Q: What does r2SCAN give for the (221) surface plane of Pr2ScSi2 (praseodymium scandium silicide) [P4/mbm, #127]?
A: The work function is 3.15 eV.

Q: What does r²SCAN+rVV10 give for LiSrP (lithium strontium phosphide) [P6_3/mmc, #194]?
A: The bulk modulus is 49 GPa.

Q: What does HSE06 give for BaPr2NiO5 (barium praseodymium nickel oxide) [Immm, #71] (remark: 4f levels left out)?
A: The calculated least direct gap is 3.60 eV.

Task: estimate the HSE06 result for AsS2 [C2/m, #12].
Answer: calculated band gap 1.65 eV

Task: estimate the r2SCAN result for Al2WO6 [P-31m].
Answer: formation energy -2.83 eV/atom

Q: What does r²SCAN+rVV10 give for U2AlC2 [I4/mmm]?
A: The volume is 16.0 Å³/atom.

Q: What does r2SCAN give for barium indium oxide [Ima2, #46]?
A: The density is 6.33 g/cm³, the energy above competing phases is 1 meV/atom and the cohesive energy is 4.88 eV/atom.

Q: What does r2SCAN give for silver tantalate [R-3c, #167]?
A: The shear modulus is 74 GPa and the Young's modulus is 196 GPa.

Task: estimate the r2SCAN result for Ba3Zn2Ga intermetallic [C2/c, #15].
Answer: bulk modulus 25 GPa

Task: estimate the r2SCAN result for C14 Al2Hf(11-20) surface [P6_3/mmc, #194].
Answer: surface energy 1.72 J/m2

Task: estimate the r2SCAN result for Sr3Sn2O7 [Cmc21].
Answer: calculated band gap 3.17 eV

Task: estimate the r2SCAN result for Sc2AlSi2 [P4/mbm].
Answer: shear modulus 80 GPa and Young's modulus 193 GPa